Calculated properties

| formula | space group | system | method | remark | result |
|---|---|---|---|---|---|
| 4H-SiC | P63mc | substitutional chlorine impurity at the carbon site next to a substitutional titanium impurity at the silicon site, 4H polytype, charge -1, spin 1, on the quasi-cubic site of C and the quasi-cubic site of Si, about Cs symmetry, nucleus: Si with 4 C at 1.81 to 1.91 Å, 3.17 Å from the atom with the most spin, mean of 4 alike | hybrid DFT (HSE06) | the isotropic part lacks core polarization | Fermi-contact hyperfine coupling a for silicon-29 -8.72 MHz; b(²⁹Si) (A∥ = a + 2b) -0.57 MHz |
| β-Si3N4(0001) surface terminated with 6.0 NH2 and 6.0 NH per nm² | - | band of the N-H stretch of hydrogen-bonded NH bonded to two Si (one mode per cell) at the reacting site after the step N-H* + B2H6 → N-B2H5* + H2, 1.5 nm² cell | rev-vdW-DF2 | such values missed their lab check in r2SCAN+rVV10; the product may have lower forms | harmonic frequency 3175 cm^-1 |
| 1L MoS2 with 8.6 F_S substitutions per nm² | - | recoil ejection of MoF from the surface, kick along the outward normal to the group MoF as a whole with ligands that it shared with its neighbours, which has 3 Mo-S, 2 Mo-F and 2 F-Mo bonds to the surface and whose Mo lies 1.90 Å below the highest atom, 1.40 nm² cell at 0 K, one trajectory after a recoil of 10.65 eV, the departing fragment being the kicked atoms with any ligands that hung on them, less any that have broken away | r2SCAN molecular dynamics | - | perpendicular kinetic energy of the ejecting fragment, t = 14.28 fs 7.42 eV; perpendicular kinetic energy of the ejecting fragment, t = 31.21 fs 4.23 eV; perpendicular kinetic energy of the ejecting fragment, t = 50.66 fs 3.72 eV; perpendicular kinetic energy of the ejecting fragment, t = 69.76 fs 3.57 eV; perpendicular kinetic energy of the ejecting fragment, t = 89.37 fs 3.11 eV; perpendicular kinetic energy of the ejecting fragment, t = 112.15 fs 2.37 eV |
| the reaction Zr(CH3)Cl3* → ZrCl3* + CH3* on Al-terminated D023-ZrAl3(110) | - | - | harmonic transition-state theory on r2SCAN+rVV10//rev-vdW-DF2 | the same calculation in rev-vdW-DF2 missed its lab check on barriers; the saddle has no imaginary mode on a rigid slab | log10 k_fwd (s⁻¹) at 200 °C 6.6; log10 k_fwd (s⁻¹) at 300 °C 7.9; log10 k_fwd (s⁻¹) at 400 °C 8.9; log10 kb (s⁻¹ per site, unit coverages) at 300 °C 11.8 |
| atomic H adsorbed on Co/Si-terminated CoSi(100) precovered with 0.6 iPr-dad per nm² | - | 1.56 nm² cell, iPr-dad: 1,4-diisopropyl-1,4-diazabutadiene | rev-vdW-DF2 | - | q_ads (Bader) -0.21 e; ΔWF on adsorption 0.08 eV; highest unscaled harmonic adsorbate frequency ω_max 1885 cm^-1 |
| hydroxylated monoclinic HfO2(001), with 7.6 bridging OH per nm², then modified (OH replaced by F: 0.9 per nm²) | - | recoil ejection of HfF from the surface, kick along the outward normal to the group HfF as a whole with ligands that it shared with its neighbours, which has 5 Hf-O and 1 F-Hf bonds to the surface and whose Hf lies 1.75 Å below the highest atom, 1.06 nm² cell at 0 K | DFT (r2SCAN) | - | pre-kick mean Hf-O bond length to the surface 2.07 angstrom; r(F–Hf) of the bond to the substrate prior to the kick 2.16 angstrom; d(Hf-F) within the group, prior to the kick 2.10 angstrom; total Bader charge of the group before recoil 1.85 e; q_Bader of the kicked Hf (before the kick) 2.60 e; mean Bader charge ⟨q_Hf⟩ of its bonding partners before the recoil 2.65 e |
| Zr(NMe2)4 adsorbed on fluorinated bixbyite In2O3(111), with 3.4 bridging F per nm² | - | coverage 0.56 per nm², intact | HSE06-D3//r2SCAN+rVV10 | not checked against measurements; a bond of the surface opens | adsorbate binding energy Eb (more negative = stronger binding) -3.14 eV |
| gaseous Se(NMe2)(OH) | - | name: (dimethylamido)(hydroxo)selenium | binary-encounter-Bethe (BEB) theory on Hartree-Fock orbitals with an ωB97M-V threshold | this method missed its lab check | peak value of the total electron ionisation cross-section Q_ion 13.0 Å² |
| non-crystalline In–Ga–Zn oxide with [In]:[Ga]:[Zn] = 1:1:2 | - | O atom (neighbours Zn at 1.86 Å (which has 3 O), Ga at 1.87 Å (4 O), Ga at 1.89 Å (4 O); 3.33 Å from the defect) at an O vacancy (charge +2; the missing O was bonded to 2 In and 1 Ga; nearest metals In at 2.3 Å, In at 2.3 Å, Ga at 3.2 Å, Ga at 3.3 Å and Ga at 3.3 Å), 1 eV broadening, energy scale calibrated to ZnO's measured peak | r2SCAN with a full core hole | not checked against measurements; a learned potential made the glass; includes a lasting rearrangement of the glass | oxygen K-edge photoabsorption cross section at peak 1 of 4 1.02 Mb; cross section at the 2nd of 4 maxima in the O K-edge NEXAFS 0.79 Mb; O K-edge XAS peak height (absolute cross section, 3rd of 4 peaks) 0.44 Mb; O K-edge NEXAFS peak height (absolute cross section, 4th of 4 peaks) 0.40 Mb |
| amorphous In-Ga-O with In:Ga = 1:5 | - | Ga atom (bonded to 5 O; 3.09 Å from the defect) at interstitial H (charge -1; as a hydroxyl; nearest metals Ga at 2.3 Å, Ga at 2.5 Å, Ga at 2.6 Å, Ga at 2.7 Å and Ga at 2.9 Å) | DFT (r2SCAN) | not checked against measurements; a learned potential made the glass; metals trap two of the electrons, and in HSE06 such forms are almost never as stable as charge +1; includes a lasting rearrangement of the glass; without the cell's charged background, about 0.2 eV higher per unit of positive charge; with the core hole its sign may differ | Ga 1s binding energy shift in the initial-state approximation, relative to the Ga mean in the pristine film -0.50 eV; Ga 1s BE shift (initial state only, same atom, defective minus pristine) -0.18 eV |
| initially bare Ag(100), after adsorbing 3.0 F per nm² | - | 1.33 nm² cell | r2SCAN+rVV10 | this method missed its lab check on level shifts | work function (WF) 5.01 eV; change in surface work function compared with the surface before modification 0.73 eV |
| amorphous Ga-Zn-O with Ga:Zn = 5:1 | - | O atom (of a hydroxyl; neighbours Ga at 1.90 Å (which has 4 O), Ga at 1.91 Å (4 O); H at 0.973 Å; 0.97 Å from the defect) at an O vacancy holding two H (charge +2; as one H on metal and a hydroxyl; the missing O was bonded to 2 Ga and 1 Zn; nearest metals Ga at 1.8 Å, Ga at 2.1 Å, Zn at 2.5 Å, Ga at 2.9 Å and Ga at 3.1 Å) | HSE06 on r2SCAN geometries | such values missed their lab check; a learned potential made the glass | C_Q (e²qQ/h) of ¹⁷O 7.26 MHz; asymmetry ηQ of the quadrupole coupling tensor 0.70 |